First-principles data

## HfO₂(1̄11) (monoclinic, hydroxylated, terminal OH 2.3/nm², bridging OH 2.3/nm²), band of the O-H stretch of OH bonded to Al and Hf (one mode per cell) at the reacting site after the step O-H* + AlMe3 → O-AlMe2* + CH4, cell area 1.3 nm²
DFT-PBEsol results
remark: the product may have lower forms
mean length of the bonds involved in the stretch: 0.977 Å

## Ho-doped tetragonal (P42/nmc) HfO₂ with Ho on 18.8% of cation sites and compensating vacancies on 4.69% of O sites, no applied stress, one SQS realization with cell contents Hf₂₆Ho₆O₆₁
DFT-HSE06 results
remark: not checked against measurements; the tetragonal cell is distorted, and is tetragonal only on average; nearer to cubic than to tetragonal
tr(ε∞)/3: 4.31

## corundum (aluminium oxide), C_Al-Y_Al associate, defect charge of +1
DFT-r2SCAN results
avg. Bader charge (2 O sites, 2.9 Å from defect center): -1.62 e
Q_Al (Bader, single atom at r = 3.0 Å from the defect centre): 2.51 e
Q_O (Bader, single atom at r = 3.1 Å from the defect centre): -1.67 e
Q_O (Bader, single atom at r = 3.2 Å from the defect centre): -1.64 e
Q_O (Bader, single atom at r = 3.5 Å from the defect centre): -1.60 e
Q_O (Bader, single atom at r = 3.6 Å from the defect centre): -1.67 e

## GaAs(110), with one OH on each top Ga and one H on each top As, band of the antisymmetric deformation of CH3 bonded to Si (6 modes per cell) at the reacting site after the step O-H* + SiMe3(NMe2) → O-SiMe3* + HNMe2, 1.4 nm² cell
r²SCAN+rVV10 results
remark: the product may have lower forms
intensity-weighted mean harmonic frequency: 1452 cm⁻¹
harmonic frequency of the deuterated isotopologue (D replacing H): 1047 cm⁻¹

## a-Zr₂Al₂O₇, reaction Zr-O + NH3 → Zr-NH2 + H-O of one molecule with one Zr-O bond, for a single typical 2.17 Å bond, target Zr 8-fold coordinated by O, leaving O attached to 1 Al and 2 Zr at 97° and 112° to the bond
PBE0-D3(BJ) on r²SCAN+rVV10 geometries results
remark: a learned potential made the glass
theoretical band gap at Γ of the host cell before the molecule is added: 6.10 eV
theoretical zone-center band gap of the supercell with the intact molecule next to the reaction site: 5.84 eV

## amorphous In-Ga-Zn-O (In:Ga:Zn = 1:4:1), O atom (bonded to 2 Ga and 2 Zn; 3.05 Å from the defect) at interstitial H (charge -1; as a hydroxyl; nearest metals Ga at 2.4 Å, Ga at 2.6 Å, Zn at 2.7 Å, Ga at 2.8 Å and In at 3.0 Å)
DFT-r2SCAN results
remark: not checked against measurements; a learned potential made the glass; it may ionize in a larger cell; metals trap two of the electrons, and in HSE06 such forms are almost never as stable as charge +1; without the cell's charged background, about 0.2 eV higher per unit of positive charge; with the core hole its sign may differ
O 1s binding energy shift without final-state effects, relative to the O average in the defect-free film: -0.19 eV
O 1s binding energy shift in the initial-state approximation, relative to the same atom without the defect: 0.05 eV

## fully OH-covered Si-face 4H-SiC(0001) surface (one OH on each surface Si), band of the O-H stretch of hydrogen-bonded OH bonded to Si (the 3rd highest in wavenumber of 3 such; one mode per cell) at the reacting site after the step O-H* + HfCl4 → O-HfCl3* + HCl, cell area 1.0 nm²
rev-vdW-DF2 results
remark: an idealized termination; the product may have lower forms
harmonic wavenumber: 3286 cm⁻¹

## a-GaZnO (Ga:Zn = 1:2), Zn atom (bonded to 4 O at 1.89 to 2.06 Å), melt-quench model no. 3, without defects
DFT-r2SCAN results
remark: such values missed their lab check; a learned potential made the glass
zinc-67 quadrupolar coupling C_Q: -22.6 MHz
electric-field-gradient (EFG) asymmetry η: 0.37

## amorphous HfO2 on amorphous SiO2, O atom (bonded to 3 Hf at 2.03 to 2.11 Å; 2.5 Å from the defect's centre; 3.4 Å into the amorphous HfO2 from the interface) at interstitial O (charge -2; 2.8 Å into the amorphous HfO2 from the interface) in a stack
PBEsol ΔSCF on HSE06 geometries results
remark: atoms' shifts narrowly missed their lab check; one small model of the interface; includes a wider rearrangement of the stack; atoms move off their sites
XPS binding-energy shift of O 1s from the same atom's defect-free value: -0.10 eV
O 1s chemical shift due to initial-state effects, relative to the same atom in the defect-free system: -0.34 eV
contribution of final-state screening to the oxygen 1s XPS shift compared with the same atom without the defect: 0.24 eV

## zinc-blende GaP (F-43m), O on P's site next to S on P's site, charge +1, spin 1/2, about Cs symmetry, nucleus: Ga with 4 P at 2.35 to 2.36 Å, 3.93 Å from the atom with the most spin, mean of 2 alike
DFT-HSE06 results
remark: this charge is never the stable one
atomic spin population (Voronoi partitioning): 0.022 electrons
net s-electron spin within the atom's projector augmented-wave sphere: 0.005 electrons
local p-channel spin population (PAW-sphere projection): 0.010 electrons
atomic d spin population ρd (PAW sphere): 0.004 electrons

## diffusion of the substitutional Cr–V_Ni complex along the [11̄0]-axis Σ3 (111) symmetric tilt grain boundary of NiAl (CsCl type)
RPBE results
remark: not checked against measurements
point-defect segregation energy from bulk NiAl (negative if exothermic): -0.46 eV

## niobium disilicide (P6₂22), vacancy-mediated migration of copper, Nb sublattice, paired with V_Nb, rich limits at the elemental references or the onset of spontaneous vacancy formation, other compounds not considered
DFT-r2SCAN results
remark: this method missed its lab check; an upper bound; diffusion in real samples may be far faster
activation energy of diffusion with equilibrium vacancies, Nb-rich: 8.31 eV
activation energy of diffusion with equilibrium vacancies, Si-rich: 6.71 eV

## zinc cluster (n = 2) on a bare ZrN(100) substrate, lowest-energy structure found, unreacted with the surface
RPBE results
remark: the same calculation in r2SCAN+rVV10 missed its lab check
cluster binding energy per atom vs. separated adatoms on the surface (positive = bound): 0.09 eV
ΔE for detaching one adatom to infinite separation on the surface: 0.18 eV
energy per atom relative to the bulk metal: 0.52 eV
Eb = (E_slab + n E_atom − E_cluster/slab)/n: 0.22 eV

## alpha-cristobalite SiO₂ (101) surface carrying 4.9 × 10¹⁴ single silanols/cm², band of the O-H stretch of weakly hydrogen-bonded OH bonded to Si (2 modes per cell) at the reacting site before the step O-HfCl3* + MeNH2 → O-HfCl2(NHMe)* + HCl (earlier: HfCl4 binds at O-H and loses Cl as HCl), cell area 1.6 nm²
DFT-PBEsol results
remark: not checked against measurements; rough, from few k-points
absolute IR intensity A per cell (E ∥ surface, both directions summed): 640 km/mol

## amorphous Ga₂O₃, O atom (bonded to 3 Ga; 2.76 Å from the defect) at an O vacancy holding two H (charge +2; as one H on metal and a hydroxyl; the missing O was bonded to 3 Ga; nearest metals Ga at 1.9 Å, Ga at 2.3 Å, Ga at 2.5 Å, Ga at 2.7 Å and Ga at 2.9 Å)
DFT-r2SCAN results
remark: such values missed their lab check; a learned potential made the glass
¹⁷O quadrupolar coupling constant C_Q: 4.71 MHz
electric-field-gradient (EFG) asymmetry η: 0.37

## (010)-oriented monoclinic ZrO₂ between two (001)-oriented TiN electrodes with O added at an areal density of 5.5 nm⁻², N atom (bonded to 1 Al at 1.90 Å and 4 Ti at 1.97 to 2.37 Å; bonded to the added Al; in the electrode's outer plane) at Al on Ti's site (1.0 Å outside the electrode's outer plane) in a stack
r²SCAN ΔSCF results
remark: atoms' shifts narrowly missed their lab check; one small model of the interface; atoms move off their sites
XPS binding-energy shift of N 1s from the same atom's defect-free value: -0.14 eV